DFT results

Task: estimate the harmonic transition-state theory on optB88-vdW//rev-vdW-DF2 result for the reaction CHOH* → COH* + H* on Ru(0001) (remark: the same calculation in rev-vdW-DF2 missed its lab check on barriers; the saddle is mainly another motion than the bond's breaking).
Answer: log10 kf(200 °C) in s⁻¹ 11.2, log10 kf(300 °C) in s⁻¹ 11.6, log10 kf(400 °C) in s⁻¹ 11.8 and log10 of the backward rate constant in site⁻¹ s⁻¹ at 300 °C and unit coverages 2.3

Task: estimate the harmonic transition-state theory on rev-vdW-DF2 result for Ta(HI)(NH)I2* → Ta(NH)I2* + HI* on TaN(10-11) (ε phase, N-term.) (remark: this method missed its lab check on barriers; only an estimate, as no saddle converged).
Answer: log10 kf(200 °C) in s⁻¹ 10.9, log10 kf(300 °C) in s⁻¹ 11.2, log10 kf(400 °C) in s⁻¹ 11.4 and log10 of the backward rate constant in site⁻¹ s⁻¹ at 300 °C and unit coverages 3.5

Q: What does harmonic transition-state theory on rev-vdW-DF2 give for the MoSi2(10-11) surface reaction CHCHCHCH* → CHCHCCH* + H* (hexagonal crystal structure, Si-terminated slab) (remark: this method missed its lab check on barriers)?
A: The log10 kf(200 °C) in s⁻¹ is 6.1, the log10 kf(300 °C) in s⁻¹ is 7.4, the log10 kf(400 °C) in s⁻¹ is 8.3 and the log10 of the backward rate constant in site⁻¹ s⁻¹ at 300 °C and unit coverages is 3.5.

Q: What does harmonic transition-state theory on optB88-vdW//rev-vdW-DF2 give for loss of one I atom from adsorbed SiIOH to the surface, forming SiOH* and I*, on Si-terminated Mo3Si(110) (remark: the same calculation in rev-vdW-DF2 missed its lab check on barriers)?
A: The log10 kf(200 °C) in s⁻¹ is 11.4, the log10 kf(300 °C) in s⁻¹ is 11.7, the log10 kf(400 °C) in s⁻¹ is 11.9 and the log10 of the backward rate constant in site⁻¹ s⁻¹ at 300 °C and unit coverages is 11.1.

Q: What does harmonic transition-state theory on rev-vdW-DF2 give for the reaction SiF2CH3* → SiFCH3* + F* on Si-terminated C54-TiSi2(111) (remark: this method missed its lab check on barriers)?
A: The log10 kf(200 °C) in s⁻¹ is 9.1, the log10 kf(300 °C) in s⁻¹ is 9.7, the log10 kf(400 °C) in s⁻¹ is 10.1 and the log10 of the backward rate constant in site⁻¹ s⁻¹ at 300 °C and unit coverages is 11.9.

Q: What does harmonic transition-state theory on optB88-vdW//rev-vdW-DF2 give for the transfer of one N(CH3)2 group from adsorbed Nb(N(CH3)2)4 to the Si-terminated NbSi2(10-12) surface to leave adsorbed Nb(N(CH3)2)3 (remark: the same calculation in rev-vdW-DF2 missed its lab check on barriers)?
A: The log10 kf(200 °C) in s⁻¹ is 9.5, the log10 kf(300 °C) in s⁻¹ is 10.1, the log10 kf(400 °C) in s⁻¹ is 10.5 and the log10 of the backward rate constant in site⁻¹ s⁻¹ at 300 °C and unit coverages is -7.3.

Q: What does harmonic transition-state theory on RPBE//rev-vdW-DF2 give for the reaction SiIOCH(CH2N(CH3)2)(CH3)* → dmap* + SiI* on Ni/Si-terminated NiSi(111) (dmap: 1-dimethylamino-2-propoxide) (remark: close to its periodic image, so may depend on the cell's size; the barrier may be too low, as DFT didn't follow the whole path)?
A: The log10 kf(200 °C) in s⁻¹ is 8.9, the log10 kf(300 °C) in s⁻¹ is 9.4, the log10 kf(400 °C) in s⁻¹ is 9.9 and the log10 of the backward rate constant in site⁻¹ s⁻¹ at 300 °C and unit coverages is 0.5.

Q: What does harmonic transition-state theory on RPBE//rev-vdW-DF2 give for the CH3CO + O → CH2CO + OH reaction with all species adsorbed on Ir(211) (remark: the barrier may be too low, as DFT didn't follow the whole path)?
A: The log10 of the forward rate constant in site⁻¹ s⁻¹ at 200 °C and unit coverages is -8.4, the log10 of the forward rate constant in site⁻¹ s⁻¹ at 300 °C and unit coverages is -4.9, the log10 of the forward rate constant in site⁻¹ s⁻¹ at 400 °C and unit coverages is -2.5 and the log10 of the backward rate constant in site⁻¹ s⁻¹ at 300 °C and unit coverages is -1.9.

Task: estimate the harmonic transition-state theory on optB88-vdW//rev-vdW-DF2 result for the dissociation of adsorbed NH into adsorbed H and N on Al-terminated Al3Ta(110) (remark: the same calculation in rev-vdW-DF2 missed its lab check on barriers).
Answer: log10 kf(200 °C) in s⁻¹ -3.0, log10 kf(300 °C) in s⁻¹ -0.1, log10 kf(400 °C) in s⁻¹ 1.9 and log10 of the backward rate constant in site⁻¹ s⁻¹ at 300 °C and unit coverages 6.6

Task: estimate the harmonic transition-state theory on optB88-vdW//rev-vdW-DF2 result for the surface reaction NHN(ads) → NH(ads) + N(ads) on TiN(100) with mixed N/Ti termination (remark: the same calculation in rev-vdW-DF2 missed its lab check on barriers; a much lower path may exist).
Answer: log10 kf(200 °C) in s⁻¹ -6.6, log10 kf(300 °C) in s⁻¹ -3.2, log10 kf(400 °C) in s⁻¹ -0.7 and log10 of the backward rate constant in site⁻¹ s⁻¹ at 300 °C and unit coverages 0.9

Task: estimate the harmonic transition-state theory on rev-vdW-DF2 result for decomposition of adsorbed Mo(C6H6)(CO)3 to adsorbed Mo(CO)3 and adsorbed C6H6 on the Mo(110) surface (remark: this method missed its lab check on barriers; it probably has a faster way to split; only an estimate, as no saddle converged).
Answer: log10 kf(200 °C) in s⁻¹ 2.4, log10 kf(300 °C) in s⁻¹ 4.4, log10 kf(400 °C) in s⁻¹ 5.9, log10 of the backward rate constant in site⁻¹ s⁻¹ at 300 °C and unit coverages -3.6 and log10 of the reaction probability per gas-surface collision at 300 °C 0.0

Q: What does harmonic transition-state theory on RPBE//rev-vdW-DF2 give for the reaction RhH(PF3)4* → RhH(PF3)3* + PF3* on Si-terminated MnP-type RhSi(011) (axes b < a < c) precovered with 5.1 I per nm² (in-plane cell area 1.58 nm²) (remark: the layer rearranges into a higher form than its reference, and a lower one may exist; the search may have missed a lower arrangement of the layer; may be too fast, as any rise to the separated fragments isn't counted; the reactant is unbound in this method, so this means little)?
A: The log10 kf(200 °C) in s⁻¹ is -12.8, the log10 kf(300 °C) in s⁻¹ is -8.3 and the log10 kf(400 °C) in s⁻¹ is -5.2.

Q: What does harmonic transition-state theory on r2SCAN+rVV10//rev-vdW-DF2 give for splitting of cyclo[CH(SiI)CHCHCHCH]* into cyclopentadienyl* and SiI* on CsCl-type RuSi(110) with mixed Ru/Si termination (remark: the same calculation in rev-vdW-DF2 missed its lab check on barriers)?
A: The log10 kf(200 °C) in s⁻¹ is 5.0, the log10 kf(300 °C) in s⁻¹ is 6.4, the log10 kf(400 °C) in s⁻¹ is 7.4 and the log10 of the backward rate constant in site⁻¹ s⁻¹ at 300 °C and unit coverages is 10.3.

Task: estimate the harmonic transition-state theory on RPBE//rev-vdW-DF2 result for loss of one B atom from adsorbed BBB to the surface, forming B2* and B*, on Si-terminated NiSi2(111) (remark: the surface itself rearranges).
Answer: log10 kf(200 °C) in s⁻¹ 3.1, log10 kf(300 °C) in s⁻¹ 4.9 and log10 kf(400 °C) in s⁻¹ 6.2

Task: estimate the harmonic transition-state theory on RPBE//rev-vdW-DF2 result for the loss of one H atom from adsorbed CH2NCHC to the Co/Si-terminated CoSi(100) surface, leaving CHNCHC* and H*.
Answer: log10 kf(200 °C) in s⁻¹ 7.7, log10 kf(300 °C) in s⁻¹ 8.7, log10 kf(400 °C) in s⁻¹ 9.5 and log10 of the backward rate constant in site⁻¹ s⁻¹ at 300 °C and unit coverages 10.3

Q: What does harmonic transition-state theory on rev-vdW-DF2 give for the reaction Al(CH3CH(CH2)CH3)2(N(CH3)2)* → Al(CH3CH(CH2)CH3)2* + N(CH3)2* on Al/Sc-terminated Al3Sc(111) (remark: this method missed its lab check on barriers)?
A: The log10 kf(200 °C) in s⁻¹ is 6.5, the log10 kf(300 °C) in s⁻¹ is 7.7, the log10 kf(400 °C) in s⁻¹ is 8.5, the log10 of the backward rate constant in site⁻¹ s⁻¹ at 300 °C and unit coverages is 7.8 and the log10 of the reaction probability per gas-surface collision at 300 °C is 0.0.

Task: estimate the harmonic transition-state theory on rev-vdW-DF2 result for the reaction cyclo[CH(O)CH2CH2CHCHCH]* → chd* + O* on W(110) (chd: 1,3-cyclohexadiene) (remark: this method missed its lab check on barriers).
Answer: log10 kf(200 °C) in s⁻¹ 10.7, log10 kf(300 °C) in s⁻¹ 11.2, log10 kf(400 °C) in s⁻¹ 11.5 and log10 of the backward rate constant in site⁻¹ s⁻¹ at 300 °C and unit coverages -2.2

Task: estimate the harmonic transition-state theory on RPBE//rev-vdW-DF2 result for Hf(NH3)Cl4* → Hf(HCl)(NH2)Cl3* on Hf/N-terminated HfN(100) (remark: the program warned about an electronic state).
Answer: log10 kf(200 °C) in s⁻¹ -3.6, log10 kf(300 °C) in s⁻¹ -0.8, log10 kf(400 °C) in s⁻¹ 1.2 and log10(k_rev/s⁻¹) at 300 °C 11.2

Task: estimate the harmonic transition-state theory on rev-vdW-DF2 result for the elementary step *PH → *H + *P on Co(0001) (remark: this method missed its lab check on barriers; the path may rise further; only an estimate, as no saddle converged).
Answer: log10 kf(200 °C) in s⁻¹ 11.4, log10 kf(300 °C) in s⁻¹ 11.8, log10 kf(400 °C) in s⁻¹ 12.0 and log10 of the backward rate constant in site⁻¹ s⁻¹ at 300 °C and unit coverages 6.9

Task: estimate the harmonic transition-state theory on optB88-vdW//rev-vdW-DF2 result for Al(CH3)F2(ads) → Al(CH3)F(ads) + F(ads) on the Rh(111) surface (remark: the same calculation in rev-vdW-DF2 missed its lab check on barriers; the saddle has no imaginary mode on a rigid slab).
Answer: log10 kf(200 °C) in s⁻¹ 1.0, log10 kf(300 °C) in s⁻¹ 3.2, log10 kf(400 °C) in s⁻¹ 4.7, log10 of the backward rate constant in site⁻¹ s⁻¹ at 300 °C and unit coverages 10.9 and log10 of the reaction probability per gas-surface collision at 300 °C -3.0

Task: estimate the harmonic transition-state theory on RPBE//rev-vdW-DF2 result for the reaction Ni(Me-amd)* + H* → Ni* + HMe-amd* on Ni-terminated δ-Ni2Si(100) (axes b < a < c) (HMe-amd: N,N'-dimethylacetamidine, Me-amd: N,N'-dimethylacetamidinate) (remark: the saddle is only one stage's, and another may be higher; DFT didn't follow the whole path).
Answer: log10 of the forward rate constant in site⁻¹ s⁻¹ at 200 °C and unit coverages 5.6, log10 of the forward rate constant in site⁻¹ s⁻¹ at 300 °C and unit coverages 6.9, log10 of the forward rate constant in site⁻¹ s⁻¹ at 400 °C and unit coverages 7.8 and log10 of the backward rate constant in site⁻¹ s⁻¹ at 300 °C and unit coverages 7.6

Task: estimate the harmonic transition-state theory on rev-vdW-DF2 result for the reaction CH3NH* → CH3* + NH* on Si-terminated tetragonal WSi2(112) (remark: this method missed its lab check on barriers; the surface itself rearranges).
Answer: log10 kf(200 °C) in s⁻¹ -11.6, log10 kf(300 °C) in s⁻¹ -7.4, log10 kf(400 °C) in s⁻¹ -4.4 and log10 of the backward rate constant in site⁻¹ s⁻¹ at 300 °C and unit coverages -14.0

Task: estimate the harmonic transition-state theory on RPBE//rev-vdW-DF2 result for the reaction Rh(CH3NC(CH3)NCH2)* → Rh* + CH3NC(CH3)NCH2* on Al/Rh-terminated RhAl(110) (remark: an earlier saddle may be higher).
Answer: log10 kf(200 °C) in s⁻¹ 8.4, log10 kf(300 °C) in s⁻¹ 9.1, log10 kf(400 °C) in s⁻¹ 9.6 and log10 of the backward rate constant in site⁻¹ s⁻¹ at 300 °C and unit coverages 9.1

Task: estimate the harmonic transition-state theory on RPBE//rev-vdW-DF2 result for the elementary step SiH2SiH2_ad → 2 SiH2_ad on Si-terminated CoSi2(111) (remark: a bond is so stretched that an adsorbate may be little more than its pieces; no saddle was found on the path).
Answer: log10 kf(200 °C) in s⁻¹ 12.9, log10 kf(300 °C) in s⁻¹ 13.0 and log10 kf(400 °C) in s⁻¹ 13.1

Task: estimate the harmonic transition-state theory on RPBE//rev-vdW-DF2 result for the reaction star-C4* → CCC* + C* on Al-terminated γ-TiAl(110) (star-C4: three bare carbon atoms around a fourth).
Answer: log10 kf(200 °C) in s⁻¹ 2.1, log10 kf(300 °C) in s⁻¹ 4.1, log10 kf(400 °C) in s⁻¹ 5.5 and log10 of the backward rate constant in site⁻¹ s⁻¹ at 300 °C and unit coverages -0.2

Q: What does harmonic transition-state theory on optB88-vdW//rev-vdW-DF2 give for the CH3C(N)NC(CH2)O + O → CH3C(N)NC(CH)O + OH reaction with all species adsorbed on Cu(111) (remark: the same calculation in rev-vdW-DF2 missed its lab check on barriers)?
A: The log10 of the forward rate constant in site⁻¹ s⁻¹ at 200 °C and unit coverages is 1.1, the log10 of the forward rate constant in site⁻¹ s⁻¹ at 300 °C and unit coverages is 3.2, the log10 of the forward rate constant in site⁻¹ s⁻¹ at 400 °C and unit coverages is 4.7 and the log10 of the backward rate constant in site⁻¹ s⁻¹ at 300 °C and unit coverages is 5.1.

Q: What does harmonic transition-state theory on rev-vdW-DF2 give for the dissociation of Mo(NH2)Cl3* into MoCl3* and NH2* on Mo/N-terminated β-Mo2N(001) (remark: this method missed its lab check on barriers)?
A: The log10 kf(200 °C) in s⁻¹ is 1.5, the log10 kf(300 °C) in s⁻¹ is 3.5, the log10 kf(400 °C) in s⁻¹ is 4.9 and the log10 of the backward rate constant in site⁻¹ s⁻¹ at 300 °C and unit coverages is 8.7.

Task: estimate the harmonic transition-state theory on optB88-vdW//rev-vdW-DF2 result for the reaction Al(iPr-amd)Cl* → AlCl* + iPr-amd* on Al/Ni-terminated NiAl(110) (iPr-amd: N,N'-diisopropylacetamidinate) (remark: the same calculation in rev-vdW-DF2 missed its lab check on barriers; the saddle has no imaginary mode on a rigid slab; DFT didn't follow the whole path).
Answer: log10 kf(200 °C) in s⁻¹ 0.1, log10 kf(300 °C) in s⁻¹ 2.0, log10 kf(400 °C) in s⁻¹ 3.3 and log10 of the backward rate constant in site⁻¹ s⁻¹ at 300 °C and unit coverages 7.9

Task: estimate the harmonic transition-state theory on RPBE//rev-vdW-DF2 result for the loss of one H atom from adsorbed CH3C(CH3)NCCHN to the Al/Co-terminated CoAl(110) surface, leaving CH3C(CH2)NCCHN* and H*.
Answer: log10 kf(200 °C) in s⁻¹ 1.9, log10 kf(300 °C) in s⁻¹ 3.8, log10 kf(400 °C) in s⁻¹ 5.1 and log10 of the backward rate constant in site⁻¹ s⁻¹ at 300 °C and unit coverages 6.9

Task: estimate the harmonic transition-state theory on rev-vdW-DF2 result for the reaction Sc(acac)2* + H* → Sc(acac)* + Hacac* on Sc/Si-terminated ScSi(010) (axes c < a < b) (Hacac: acetylacetone (enol), acac: acetylacetonate) (remark: this method missed its lab check on barriers; the program warned about an electronic state; the saddle is only one stage's, and another may be higher; DFT didn't follow the whole path).
Answer: log10 of the forward rate constant in site⁻¹ s⁻¹ at 200 °C and unit coverages -19.2, log10 of the forward rate constant in site⁻¹ s⁻¹ at 300 °C and unit coverages -13.5, log10 of the forward rate constant in site⁻¹ s⁻¹ at 400 °C and unit coverages -9.4 and log10 of the backward rate constant in site⁻¹ s⁻¹ at 300 °C and unit coverages 10.2

Q: What does harmonic transition-state theory on optB88-vdW//rev-vdW-DF2 give for dissociation of H from adsorbed BH2OC(CH3)(CHC(CH3)(O)), leaving BHOC(CH3)(CHC(CH3)(O))* with H* also adsorbed, at Ni(111) (remark: the same calculation in rev-vdW-DF2 missed its lab check on barriers)?
A: The log10 kf(200 °C) in s⁻¹ is 13.0, the log10 kf(300 °C) in s⁻¹ is 13.1, the log10 kf(400 °C) in s⁻¹ is 13.1, the log10 of the backward rate constant in site⁻¹ s⁻¹ at 300 °C and unit coverages is 8.5 and the log10 of the reaction probability per gas-surface collision at 300 °C is 0.0.

Q: What does harmonic transition-state theory on optB88-vdW//rev-vdW-DF2 give for the ligand-loss step Al(N(CH3)2)3Br(ad) → Al(N(CH3)2)2Br(ad) + N(CH3)2(ad) on the Al-terminated Al3Ti(110) slab (remark: the same calculation in rev-vdW-DF2 missed its lab check on barriers)?
A: The log10 kf(200 °C) in s⁻¹ is 8.2, the log10 kf(300 °C) in s⁻¹ is 9.1, the log10 kf(400 °C) in s⁻¹ is 9.7 and the log10 of the backward rate constant in site⁻¹ s⁻¹ at 300 °C and unit coverages is 0.7.